Compound & System & Functional & Remark & Result \\
\hline
polar o-HfO$_2$ co-doped on the cation sublattice with Sc (12.5%) and W (6.25%) & mechanically free, single Hf$_{26}$Sc$_4$W$_2$O$_{64}$ SQS, monodomain, long axis as 1, polarization as 3, sign of P taken from the fluorite reference & LDA & not checked against measurements & elastic stiffness C$_{11}$ 385 GPa; elastic stiffness C$_{22}$ 392 GPa; elastic stiffness C$_{33}$ 386 GPa; elastic stiffness C$_{23}$ 130 GPa; elastic stiffness C$_{13}$ 117 GPa; elastic stiffness C$_{12}$ 150 GPa \\
polar orthorhombic (Pca21) HfO2 with La on 6.25% of the cation sites and compensating vacancies on 1.56% of the O sites, with the dopants filling adjacent cation planes in turn, normal to the polar phase's b axis & stress-free, Hf30La2O63 cell, single domain, axis 1 the long one and 3 along the polarization as counted from fluorite & r2SCAN+rVV10 & not checked against measurements & elastic stiffness C$_{11}$ 362 GPa; elastic stiffness C$_{22}$ 384 GPa; elastic stiffness C$_{33}$ 374 GPa; elastic stiffness C$_{23}$ 129 GPa; elastic stiffness C$_{13}$ 104 GPa; elastic stiffness C$_{12}$ 142 GPa \\
polar Pca2₁ ZrO$_2$ containing Tb on 18.8% of cation sites together with compensating O-site vacancies on 4.69% of O sites & mechanically free, single Zr$_{26}$Tb$_6$O$_{61}$ SQS, monodomain, long axis as 1, polarization as 3, sign of P taken from the fluorite reference & PBEsol & not checked against measurements; the polar phase is strongly distorted; a more distorted form of the stress-free polar phase is lower & elastic stiffness C$_{11}$ 300 GPa; elastic stiffness C$_{22}$ 360 GPa; elastic stiffness C$_{33}$ 360 GPa; elastic stiffness C$_{23}$ 129 GPa; elastic stiffness C$_{13}$ 102 GPa; elastic stiffness C$_{12}$ 124 GPa \\
polar o-Hf$_{0.5}$Zr$_{0.5}$O$_2$ co-doped on the cation sublattice with Y (12.5%) and Mo (6.25%) & mechanically free, single Hf$_{13}$Zr$_{13}$Y$_4$Mo$_2$O$_{64}$ SQS, monodomain, long axis as 1, polarization as 3, sign of P taken from the fluorite reference & LDA & not checked against measurements & elastic stiffness C$_{11}$ 350 GPa; elastic stiffness C$_{22}$ 365 GPa; elastic stiffness C$_{33}$ 357 GPa; elastic stiffness C$_{23}$ 125 GPa; elastic stiffness C$_{13}$ 114 GPa; elastic stiffness C$_{12}$ 141 GPa \\
HfO$_2$:Y (Pca2₁, Y on 12.5% of cation sites, 3.12% of O sites vacant for charge balance), dopants filling adjacent (010) cation planes in turn & zero external stress, Hf$_{28}$Y$_4$O$_{62}$ periodic cell, one domain, index 1 for the long axis and 3 for the polar axis, pointing along P relative to fluorite & r2SCAN+rVV10 & not checked against measurements & elastic stiffness C$_{11}$ 365 GPa; elastic stiffness C$_{22}$ 389 GPa; elastic stiffness C$_{33}$ 388 GPa; elastic stiffness C$_{23}$ 128 GPa; elastic stiffness C$_{13}$ 112 GPa; elastic stiffness C$_{12}$ 142 GPa \\
wurtzite GaN with 16.7% Mg and 16.7% Ti on the cation sublattice & (0001) film, +2% epitaxial strain, one Ga$_{32}$Mg$_8$Ti$_8$N$_{48}$ SQS supercell, single-domain state & r2SCAN+rVV10 & not checked against measurements & elastic stiffness C$_{11}$ 279 GPa; elastic stiffness C$_{12}$ 112 GPa; elastic stiffness C$_{13}$ 104 GPa; elastic stiffness C$_{33}$ 245 GPa; elastic stiffness C$_{44}$ 87 GPa \\
Ta- and N-doped o-Hf$_{0.5}$Zr$_{0.5}$O$_2$ (Pca2₁), Ta on 12.5% of cation sites and N on 6.25% of anion sites & mechanically free, single Hf$_{14}$Zr$_{14}$Ta$_4$O$_{60}$N$_4$ SQS, monodomain, long axis as 1, polarization as 3, sign of P taken from the fluorite reference & r2SCAN & not checked against measurements & elastic stiffness C$_{11}$ 370 GPa; elastic stiffness C$_{22}$ 411 GPa; elastic stiffness C$_{33}$ 411 GPa; elastic stiffness C$_{23}$ 136 GPa; elastic stiffness C$_{13}$ 107 GPa; elastic stiffness C$_{12}$ 137 GPa \\
wz-Zn$_{0.67}$Mg$_{0.33}$O with Si and compensating vacancies on 2.08% and 2.08% of the cation lattice sites, respectively & fully relaxed, single Zn$_{30}$Mg$_{16}$SiO$_{48}$ SQS, single domain & r2SCAN+rVV10 & not checked against measurements & elastic stiffness C$_{11}$ 190 GPa; elastic stiffness C$_{12}$ 110 GPa; elastic stiffness C$_{13}$ 100 GPa; elastic stiffness C$_{33}$ 181 GPa; elastic stiffness C$_{44}$ 41 GPa \\
polar o-Hf$_{0.5}$Zr$_{0.5}$O$_2$ co-doped on the cation sublattice with Al (12.5%) and Mo (6.25%) & mechanically free, single Hf$_{13}$Zr$_{13}$Al$_4$Mo$_2$O$_{64}$ SQS, monodomain, long axis as 1, polarization as 3, sign of P taken from the fluorite reference & LDA & not checked against measurements & elastic stiffness C$_{11}$ 283 GPa; elastic stiffness C$_{22}$ 338 GPa; elastic stiffness C$_{33}$ 353 GPa; elastic stiffness C$_{23}$ 103 GPa; elastic stiffness C$_{13}$ 75 GPa; elastic stiffness C$_{12}$ 99 GPa \\
wurtzite GaN with 25% Sr and 25% Si on the cation sublattice & fully relaxed, single Ga$_{24}$Sr$_{12}$Si$_{12}$N$_{48}$ SQS, single domain & PBEsol & not checked against measurements & elastic stiffness C$_{11}$ 205 GPa; elastic stiffness C$_{12}$ 102 GPa; elastic stiffness C$_{13}$ 81 GPa; elastic stiffness C$_{33}$ 241 GPa; elastic stiffness C$_{44}$ 63 GPa \\
polar orthorhombic (Pca21) HfO2 with Y on 3.12% of the cation sites and V on 3.12% of the cation sites & stress-free, one quasi-random Hf30YVO64 cell, single domain, axis 1 the long one and 3 along the polarization as counted from fluorite & HSE06 & not checked against measurements & elastic stiffness C$_{11}$ 300 GPa; elastic stiffness C$_{22}$ 397 GPa; elastic stiffness C$_{33}$ 391 GPa; elastic stiffness C$_{23}$ 125 GPa; elastic stiffness C$_{13}$ 82 GPa; elastic stiffness C$_{12}$ 115 GPa \\
La- and H-doped o-ZrO$_2$ (Pca2₁), La on 3.12% of cation sites and H on 1.56% of anion sites & mechanically free, single Zr$_{31}$LaO$_{63}$H SQS, monodomain, long axis as 1, polarization as 3, sign of P taken from the fluorite reference & r2SCAN+rVV10 & not checked against measurements & elastic stiffness C$_{11}$ 360 GPa; elastic stiffness C$_{22}$ 376 GPa; elastic stiffness C$_{33}$ 363 GPa; elastic stiffness C$_{23}$ 124 GPa; elastic stiffness C$_{13}$ 107 GPa; elastic stiffness C$_{12}$ 142 GPa \\